Task: estimate the PBE0-D3(BJ) result for gaseous In(OMe).
Answer: In-O bond length (central atom to ligand) 2.004 Å, IAO atomic charge at the In center 0.51 e and Q_Bader of the central In 0.71 e

Task: estimate the B3LYP-D4/C-PCM result for the transition state in the aqueous cleavage of the In-O bond of In(OH)F(H2O)-OIn(OH)2(H2O) (a cluster model of In2O3) by water (3 further explicit waters, in pure water, hydrolysis; at this point: In-O breaks).
Answer: indium–oxygen separation along the bond to the leaving group 2.945 Å and abs(ν_imag) 122 cm-1

Q: What does B3LYP-D4/C-PCM give for the first transition state in the aqueous cleavage of the In-O bond of In(OH)2(H2O)-OIn(OH)2(H2O) (a cluster model of In2O3) by H3PO4 (3 further explicit waters, etchant at 1 mol/L, a path on which the metal first binds the new group; at this point: In-O forms)?
A: The indium–oxygen separation along the bond to the leaving group is 2.151 Å, the abs(ν_imag) is 50 cm-1, the internuclear distance of the nascent In–O bond is 2.880 Å and the attack angle relative to the bond to the leaving group is 75 degrees.

Q: What does ωB97X-D3(BJ) give for gaseous In(OH)3 (name: trihydroxoindium)?
A: The indium–oxygen distance (centre to ligand) is 1.971 Å and the ∠O–In–O is 120 degrees.

Q: What does B3LYP-D4/C-PCM give for TS2 of the aqueous InF2(H2O)-OIn(OH)2(H2O) + F⁻ reaction (In–O cleavage, cluster model of In2O3) (3 further explicit waters, etchant at 1 mol/L, a path on which the metal first binds the new group; at this point: In-O breaks)?
A: The indium–oxygen separation along the bond to the leaving group is 3.231 Å and the abs(ν_imag) is 110 cm-1.

Task: estimate the B3LYP-D4/C-PCM result for the second transition state in the aqueous cleavage of the In-O bond of In(OH)2(H2O)-OGa(OH)2(H2O) (a cluster model of an oxide of In, Ga, Zn or Sn, such as IGZO or ITO) by HF with H3O⁺ (3 further explicit waters, etchant at 1 mol/L, its parts already together, a path on which the metal first binds the new group; at this point: In-O breaks).
Answer: indium–oxygen separation along the bond to the leaving group 3.001 Å and abs(ν_imag) 108 cm-1

Q: What does B3LYP-D4/C-PCM give for aqueous In(OH)2(H2O)-OIn(OH)2(H2O) (before any attack on the bond shown by the dash, its lowest tautomer has a proton moved)?
A: The indium–oxygen separation along the bond to the leaving group is 2.160 Å.

Task: estimate the B3LYP-D4/C-PCM result for TS2 (InF2(H2O)-OIn(OH)2(H2O) + HF, In–O cleavage, In2O3 cluster model, aq.) (3 further explicit waters, etchant at 1 mol/L, a path on which the metal first binds the new group; at this point: In-O breaks and H transfer).
Answer: indium–oxygen separation along the bond to the leaving group 3.021 Å and abs(ν_imag) 99 cm-1

Q: What does B3LYP-D4/C-PCM give for TS2 (In(OH)2(H2O)-OIn(OH)2(H2O) + HCl, In–O cleavage, In2O3 cluster model, aq.) (3 further explicit waters, etchant at 1 mol/L, its parts already together, a path on which the metal first binds the new group; at this point: In-O breaks and H transfer)?
A: The indium–oxygen separation along the bond to the leaving group is 2.893 Å and the abs(ν_imag) is 126 cm-1.

Q: What does B3LYP-D4/C-PCM give for the intermediate in the aqueous cleavage of the In-O bond of In(OH)F(H2O)-OIn(OH)2(H2O) (a cluster model of In2O3) by HCl (3 further explicit waters, etchant at 1 mol/L, its parts already together, a path on which the metal first binds the new group; at this point: with the bond whole and a new group other than water on the metal)?
A: The indium–oxygen separation along the bond to the leaving group is 2.179 Å, the In-Cl bond length (entering group) is 2.474 Å and the angle of the new bond relative to the bond to the leaving group is 91 degrees.

Task: estimate the PBE0-D3(BJ) result for gaseous In(OH)2.
Answer: In-O bond length (central atom to ligand) 2.004 Å, IAO atomic charge at the In center 0.91 e and Q_Bader of the central In 1.19 e

Task: estimate the B3LYP-D4/C-PCM result for TS2 (In(OH)2(H2O)-OIn(OH)2(H2O) + HF, In–O cleavage, In2O3 cluster model, aq.) (3 further explicit waters, etchant at 1 mol/L, a path on which the metal first binds the new group; at this point: In-O breaks).
Answer: indium–oxygen separation along the bond to the leaving group 2.953 Å and abs(ν_imag) 100 cm-1